| Crystal | Symmetry | Case | Method | Remark | Result |
|---|---|---|---|---|---|
| GaAs | - | boron-vacancy pair ($\mathrm{B_{Ga}}$–$\mathrm{Va_{As}}$), ground-state structure at each charge state q | HSE06 | - | relaxation volume for q = +1, E$_F$ at the VBM -23.6 Å3; relaxation volume in charge state +1 with the Fermi level at the conduction band minimum -4.9 Å3; biaxial strain coefficient of the defect formation energy ((001) plane, tensile positive), lowest value over all orientations, charge state +1, Fermi energy at the valence-band edge 94 meV/%; upper bound over defect orientations of the formation energy change per unit tensile biaxial strain in the (001) plane, charge +1, Fermi level at VBM 178 meV/%; minimum ∂E$_{form}$/∂ε over orientations, uniaxial tension along [110] with lateral relaxation, charge state +1, Fermi level at E$_v$ 4 meV/%; formation energy change per unit tensile strain under [110] uniaxial stress, highest value over orientations, q = +1, E$_F$ at the valence band maximum 171 meV/% |
| amorphous 2:2:1 indium-gallium-zinc oxide | - | In atom (bonded to 5 O; 3.17 Å from the defect) at interstitial H (charge -1; as H on metal; nearest metals In at 1.7 Å, In at 3.1 Å, In at 3.2 Å, Ga at 3.4 Å and Ga at 3.5 Å) | r2SCAN | not checked against measurements; a learned potential made the glass; usually not the lowest form at this charge; includes a lasting rearrangement of the glass; without the cell's charged background, about 0.2 eV higher per unit of positive charge; with the core hole its sign may differ | initial-state In 1s binding energy relative to the average for indium in the defect-free film 0.68 eV; In 1s binding energy shift without final-state effects, relative to the same atom in the absence of the defect 0.27 eV |
| beta-Si$_3$N$_4$ | P6$_3$/m | vacancy-hydrogen pair ($\mathrm{Va_{Si}}$–$\mathrm{H_{i}}$), charge -3, Cs symmetry, local vibrational mode: the highest of 2 found about its light atoms, mainly a stretch of N-H | r2SCAN | - | harmonic frequency ω 3265 cm⁻¹; harmonic frequency with the defect's H replaced by D 2388 cm⁻¹; harmonic vibrational frequency with one ¹⁴N atom 1.03 Å from the defect's H replaced by ¹⁵N 3258 cm⁻¹ |
| α-quartz SiO$_2$ | - | chromium on the silicon site ($\mathrm{Cr_{Si}}$), ground-state structure at each charge state q | HSE06 | not checked against measurements | defect relaxation volume for q = 0 6.1 Å3 |
| HfZrO$_4$ | Pc | tungsten on the hafnium site ($\mathrm{W_{Hf}}$), spin state with total moment 2 μB for defect charge 0 and 3 μB for defect charge -1 | HSE06 | - | ΔQ in the one-dimensional configuration coordinate diagram (0/-1) 4.42 amu^½ Å; maximum atomic displacement between charge states 0 and -1 0.32 Å |
| Hf$_{0.5}$Zr$_{0.5}$O$_2$ + 6.25 at.% Cd (cation basis), orthorhombic Pbca, antipolar, with 3.12% of O sites empty to balance the dopant charge | - | relaxed lattice parameters and positions (zero stress), one Hf$_{15}$Zr$_{15}$Cd$_2$O$_{62}$ SQS, no configurational averaging | r2SCAN+rVV10 | - | average AIM (Bader) charge of Cd 1.32 e; average AIM (Bader) charge of Hf 2.72 e; average AIM (Bader) charge of Zr 2.69 e; average AIM (Bader) charge of O -1.35 e |
| MeCpH adsorbed on Ru(0001) | - | MeCpH: 1-methylcyclopentadiene | detailed balance with unit sticking on r2SCAN+rVV10//rev-vdW-DF2 | the same calculation in rev-vdW-DF2 missed its lab check on binding energies | log10 of the thermal desorption rate constant k$_{des}$ in s⁻¹ at 200 °C -11.0; log10 of the thermal desorption rate constant k$_{des}$ in s⁻¹ at 300 °C -5.8; log10 of the thermal desorption rate constant k$_{des}$ in s⁻¹ at 400 °C -2.3 |
| hydroxyl-covered (0001) face of alpha-Al$_2$O$_3$ bearing 15.3 bridged OH groups per square nanometre | - | surface O atom (bonded to 2 Al, and to Ru of the adsorbate; accepting an H bond from O; 0.1 Å below the adsorbate-free surface's top heavy atom) beside the adsorbed product of the step O-H* + RuCp2 → O-Ru(C5H5)* + CpH, adsorbed at an areal density of 0.73/nm² | r2SCAN ΔSCF on r2SCAN+rVV10 geometries | its lab check passed, but had no case like this; the product may have lower forms | BE(O 1s) relative to E$_{vac}$ of the surface prior to adsorption (single-line experimental calibration) 532.91 eV; XPS chemical shift of O 1s from the substrate component -1.33 eV; initial-state component of the O 1s binding energy shift with respect to the substrate line -1.05 eV; final-state (screening) contribution to the O 1s binding energy shift from the substrate line -0.28 eV |
| SiO$_2$/Si(001) stack (structure 2) | - | O atom (bonded to 2 Si at 1.63 to 1.65 Å with an angle of 157°; 4.6 Å from the defect's centre; 0.5 Å into the amorphous SiO2 from the interface) at a regular Si-Si bond with added 2 F (charge 0; 1.1 Å into the Si from the interface) in a stack | HSE06 ΔSCF | atoms' shifts narrowly missed their lab check; one small model of the interface | O 1s core-level shift relative to the same atom in the defect-free structure -0.07 eV |
| rutile TiO2 with 1 Si for Ti in 8 formula units | - | (001) film at -2% biaxial strain, space group C2/m, the ideal rutile cell's axes a ≤ b, single domain at 0 K and fixed strain | r2SCAN+rVV10 with PBEsol's Born charges and ε∞ | this method missed its lab check; undoped rutile TiO2 comes out much too soft | Tr(ε$_{static}$)/3 90.2; total (electronic + ionic) out-of-plane dielectric constant 104; ε$_s$ along a 83.3; static relative permittivity along the b axis 83.3; c-axis static κ 104 |
| low-density amorphous InGaZnO$_4$ (5.53 g/cm³) | - | O atom (bonded to 2 Ga and 1 Zn; 3.16 Å from the defect) at an O vacancy holding two H (charge +2; as one H on metal and a hydroxyl; the missing O was bonded to 2 In and 2 Zn; nearest metals In at 1.9 Å, In at 2.1 Å, Zn at 2.4 Å, Zn at 3.1 Å and Ga at 3.6 Å) | HSE06 on r2SCAN geometries | such values missed their lab check; a learned potential made the glass | NQCC C_Q for ¹⁷O 5.16 MHz |
| HN(CH$_3$)$_2$ on Si-terminated NiSi$_2$(111) | - | - | detailed balance with unit sticking on rev-vdW-DF2 | this method missed its lab check on binding energies | log10 of the thermal desorption rate constant k$_{des}$ in s⁻¹ at 200 °C 5.7; log10 of the thermal desorption rate constant k$_{des}$ in s⁻¹ at 300 °C 7.6; log10 of the thermal desorption rate constant k$_{des}$ in s⁻¹ at 400 °C 8.9 |
| reaction W(Cp)* → W* + (Cp)* on W(110) | - | - | rev-vdW-DF2 | this method puts whole depositions too far uphill | ΔE$_{rxn}$ (species adsorbed separately) -0.06 eV |
| rutile MgF$_2$ | P4$_2$/mnm | antimony on the magnesium site ($\mathrm{Sb_{Mg}}$) | DD-RSH-CAM | the host's gap may be too wide | E(2−/1−) - E$_{VBM}$ 11.95 eV; E$_{CBM}$ - E(2−/1−) 2.26 eV; E(3−/2−) - E$_{VBM}$ 12.19 eV; E$_{CBM}$ - E(3−/2−) 2.02 eV; E(4−/3−) - E$_{VBM}$ 12.92 eV; E$_{CBM}$ - E(4−/3−) 1.28 eV |
| TiN(001)/a-HfO$_2$/a-SiO$_2$/TiN(001) with 1.7 nm⁻² of excess O | - | O atom (bonded to 3 Hf at 2.06 to 2.15 Å; 3.6 Å from the defect's centre; 4.5 Å into the amorphous HfO2 from the electrode's outer plane) at Ti on Hf's site (2.1 Å into the amorphous HfO2 from the electrode's outer plane) in a stack | PBEsol ΔSCF on r2SCAN geometries | atoms' shifts narrowly missed their lab check; one small model of the interface; includes a wider rearrangement of the stack; the shift's zero is unsure by a few tenths of an eV | shift in the oxygen 1s core-electron binding energy from its mean between 3 and 5.5 Å from the metal in defect-free amorphous HfO$_2$ -0.17 eV; O 1s initial-state BE shift relative to the average for atoms between 3 and 5.5 Å from the metal in pristine amorphous HfO$_2$ -0.15 eV; final-state term of ΔE$_B$(O 1s) relative to the mean E$_B$ at 3–5.5 Å from the metal in defect-free amorphous HfO$_2$ -0.02 eV |
| Fe in place of Ti paired with a vacancy of O at the head-to-tail 90° domain wall on (101) in tetragonal PbTiO3 | - | charge +1, defect at (0.5, 0.5, 0.5) and (0.5, 0, 0.5) of the non-polar parent's cell, one defect per 89 Å² of wall | r2SCAN+rVV10 | not checked against measurements; a lower bound | clean-wall barrier for an equal wall area 0.043 eV |
| C interstitial at the Σ5 (210)[001] symmetric tilt GB of CsCl-structured RuAl | - | solute coverage 0.84 atoms/nm² | PBEsol + Landauer transport | the same calculation in r2SCAN missed its lab check on pure metals' clean boundaries; may not be converged | segregation-induced change in GB specific resistance 0.14 fΩ m²; resistance-area product 1.84 fΩ m²; mean probability of electron backscattering at the interface 71.1 %; Landauer conductance per unit area 0.3869 ×10¹⁵ S/m² |
| 2-atom Cu cluster on bare NiSi(010), in the setting Pnma, whose b is the shortest axis | - | lowest-energy isomer located, incl. any surface reaction | r2SCAN+rVV10 | this method missed its lab check; may include a change of the surface itself; it reacts with the surface, and a lower structure may well be missing; the thin slab distorts; the surface is metastable, as it has a lower form | binding energy per atom relative to isolated adatoms (positive = bound) 0.00 eV; formation energy per metal atom (reference: bulk metal) -0.12 eV; mean adsorption energy per atom relative to free atoms (positive = exothermic) 4.25 eV |
| the reaction acac* + H2O* → Hacac* + OH* on Ir(211) | - | Hacac: acetylacetone (enol), acac: acetylacetonate | rev-vdW-DF2 | - | stretched O-H bond length in the TS geometry (bond breaking) 1.27 Å; d(O–H) at the transition state for the incipient bond 1.16 Å; ν$_{imag}$ of the transition state (magnitude, slab frozen) 343 cm⁻¹; net Bader charge of the adsorbate at the transition state -0.41 e; zero-point energy correction to the forward activation energy -0.06 eV |
| AlN | - | yttrium on the aluminum site ($\mathrm{Y_{Al}}$) | r2SCAN with HSE06 band edges + a polaron self-interaction correction | - | ZPL of the conduction-band-to-defect transition (initial charge state +1) 5.12 eV; relaxation energy for electron capture in charge state +1 0.66 eV; ⟨ħω⟩ (e⁻ capture, initial q = +1) 73 meV; Huang–Rhys factor (lower bound) for electron capture in the +1 charge state 9.1; classical ΔE$_b$ for nonradiative electron capture at charge +1 7.56 eV; PL FWHM (300 K, electron capture, initial charge +1) 0.55 eV |
| gas-phase reaction Si(CH3)3(OCH3) + cyclo[OSiH2OSiH2OSiH2OSiH2] → Si(CH3)3(OSiH2OSiH2OSiH2OSiH2OCH3) | - | second reactant: a molecular model of a siloxane ring of four Si; surface modeled: silica | PW6B95-D3(BJ)//ωB97X-D3(BJ) | not checked against measurements | ΔH$_r$(T = 298 K) -32.1 kJ mol⁻¹ |
| clean Mo(110) surface | - | MoCl5 adsorbed on a full inhibitor layer of 1-octanethiol (bound by OctSH → C8H17S* + ½ H2; 5.9 per nm²), less one molecule per cell,, cell footprint 1.54 nm² | r2SCAN+rVV10 | not checked against measurements; it binds more strongly between the inhibitors; the adsorbed precursor is ionized, so this holds only at about one per cell; the reference layer relaxed to a lower form | adsorption energy for molecular (undissociated) adsorption, negative if favourable -1.57 eV |
| GaN | - | silicon on the gallium site ($\mathrm{Si_{Ga}}$), net charge +1 per defect, number density 1 x 10^20/cm^3, scattering by free charge carriers excluded | HSE06 (partly with r2SCAN force constants) + T-matrix and Boltzmann transport | the same calculation in r2SCAN missed its lab check on dopants that give free carriers; the defect's scattering is probably a little low | mean defect-induced phonon scattering rate at 1 THz 0.024 ns⁻¹; mean defect-induced phonon scattering rate at 1.5 THz 0.12 ns⁻¹; mean defect-induced phonon scattering rate at 2 THz 0.40 ns⁻¹; mean defect-induced phonon scattering rate at 3 THz 2.1 ns⁻¹; mean defect-induced phonon scattering rate at 4 THz 7.5 ns⁻¹; mean defect-induced phonon scattering rate at 6 THz 47 ns⁻¹ |
| H interstitial in 1:2:1 (In:Ga:Zn) amorphous In-Ga-Zn oxide | - | q = +1, H attached to an O that binds Ga at 1.89 Å and 2.05 Å, with the second-nearest O 1.65 Å from H | r2SCAN | a learned potential made the glass; this method's wavenumbers just missed their lab check | harmonic vibrational frequency of the O-H stretch 3004 cm⁻¹; O–H bond distance 1.001 Å; net atomic charge of H from Bader analysis 0.62 e |